First-principles data

1. Pt7TmSb2 (I4/mmm): isotropic Eliashberg theory in r2SCAN isotropic Eliashberg Tc (r2SCAN) 0.0 K
2. Bi3Ag25O18 (P-3): r2SCAN+rVV10 magnetic moment 0.00 μB/atom
3. IrZr2 (I4/mcm): DFT (r2SCAN) second-largest principal plasma energy ħω_p as a fraction of the largest 1, solar absorptivity of a planar surface 41 %, T_vis (daylight, 10 nm thick film) 21 %, negative of the ratio of the real to the imaginary part of the permittivity at 633 nm 0.00, power reflection coefficient at 633 nm 55 %, reflectance contrast between polarisations at 633 nm 3 points
4. AgSbTe2 (R-3m): DFT (r2SCAN) E_form -0.10 eV atom⁻¹ [experiment: AgSbTe2 (Fm-3m): formation enthalpy = -44.5 kJ/mol (298 K, EMF)]
5. AuHgSeF (P21/m): an optimally tuned hybrid (PBE-based, with a spin-orbit correction) calculated lowest direct band gap minus fundamental band gap from the optimally tuned hybrid 0.46 eV
6. Mo2Ta (I4/mmm): optB86b-vdW mass density 12.71 g/cm3, energy relative to the most stable decomposition products -7 meV atom⁻¹, density of states at the Fermi energy 0.40 per eV per atom
7. In3GaP4 (P-43m): AMSET without the carriers' screening of phonons (r2SCAN's bands fitted to HSE06's, with spin-orbit coupling) ratio of POP to total scattering rate for holes in the pristine crystal at T = 600 K 86 %, ratio of the maximum p-type power factor along the best axis to the worst-axis power factor at the same carrier concentration (AMSET, 600 K) 1.0, p-type PF_max (AMSET, best axis, 600 K) 40.7 μW/(cm K²), p-type conductivity at p = 10¹⁹ cm⁻³ and 600 K (AMSET) 55 S/cm, AMSET carrier mobility at a p-type doping level of 10¹⁹ cm⁻³ and T = 600 K 34 cm2/V·s
8. ordered Hf0.5Zr0.5S3 (Pm): r2SCAN+rVV10 κph,a (300 K, r2SCAN BTE) 10.36 W/(m·K), component of the lattice thermal conductivity tensor along b at 300 K (DFT-r2SCAN, BTE) 21.58 W/(m·K), κL along c at 300 K (r2SCAN-BTE) 1.79 W/(m·K), MFP below which phonons contribute 50% of κ_lat at 300 K (r²SCAN, BTE) 75.0 nm, direction-averaged phonon thermal conductivity of the isotopically pure crystal at 300 K from the Boltzmann transport equation with r2SCAN 11.33 W/(m·K), fractional four-phonon contribution to the inverse lifetime of heat-carrying phonons at 300 K from Boltzmann transport theory at the r2SCAN level 8.8 %
9. pyrite-type ZnSe2(100) surface: r2SCAN+rVV10 surface energy per unit area 0.42 J/m2
10. ilmenite-type SnTiO3 (R-3): r2SCAN+rVV10 volume 15.2 Å³/atom
11. δ-AuSn (P63/mmc): DFT (r2SCAN) magnetic moment 0.00 μB/atom
12. AlCdSbTe (R3m), carriers: holes, per-atom: 0.1: DFT (PBEsol) superconducting transition temperature at a doping of 0.1 holes per atom 0.0 K, superconducting transition temperature from anisotropic theory with 0.1 holes per atom 0.0 K, electron-phonon coupling constant λ at a doping of 0.1 holes per atom 0.33, electron-phonon-coupling-weighted log-average phonon energy at a hole concentration of 0.1 per atom 9.5 meV
13. Al2SiSe (I-42d): hybrid DFT (HSE06) E_form -0.37 eV atom⁻¹
14. Fe2Pt3Al (Cmmm), (132) surface: DFT (r2SCAN) electron work function 4.92 eV
15. AlSc2(11-20) surface (P63/mmc): DFT (r2SCAN) electron work function 3.72 eV
16. Dy2Fe15Co2C (C2/m): DFT (r2SCAN) (remark: 4f moments left out) magnetic moment 2.08 μB/atom
17. Na2SnF6 (P42/mnm): r2SCAN0 volume 14.0 Å³/atom
18. ThGaSbO6(11-22) surface (P312): DFT (r2SCAN) VBM depth below vacuum 6.66 eV
19. LuLi3O3 (R-3): DFT (r2SCAN) E_form -2.63 eV atom⁻¹
20. Cu2BaTe2 (Pnma): strained cells' levels (r2SCAN, without spin-orbit coupling) deformation potential Ξ of the conduction band 1.3 eV
21. Sc3Se2S2(201) surface (C2/m): DFT (r2SCAN) surface energy per unit area 0.57 J/m2
22. W4Gd2O15 (P21/c): r2SCAN+U (remark: the magnetic order is undecided) largest site-resolved magnetic moment 6.87 Bohr magnetons, net magnetization 0.00 T, min(E_non-FM) − EFM 0.0 meV per magnetic atom
23. Sc4GaO (Cmcm), (010) surface: DFT (r2SCAN) (remark: perhaps lowered by a distortion) surface energy per unit area 1.53 J/m2
24. pseudocubic Si3P4 (P-43m): DFT (r2SCAN) largest principal value of the r2SCAN BTE lattice thermal conductivity tensor at 300 K 38.95 W/(m·K), κL(isotopically pure)/κL(natural) − 1 (r2SCAN, 300 K) 2.06 %